Calculated properties

We ran PBEsol+D3 on the (010) face of Al₄GaP₄As (Cm) (7.8 Å slab) (remark: doubtful: it includes the strain energy of another functional's geometry) and found that its surface formation energy is 1.07 J/m2.
When the (0001) surface of Co2AlGe2 (P-3m1) (14.1 Å film) is calculated with r²SCAN, the surface formation energy is 1.11 J/m2.